Computed values

hexagonal Ru (P63/mmc), O_i–S_Ru defect pair, 96-site supercell, pair separation 4.13 Å, 1 common host neighbor, O coordinated by 4 Ru / DFT-r2SCAN / off-centre shift of sulfur relative to its lattice site: 0.49 Å